[GGA-PBEsol] CoBiSe [Pmn21], on the lattice of CoBiTe (remark: without LO-TO splitting): highest-frequency Γ mode without LO–TO splitting = 196 1/cm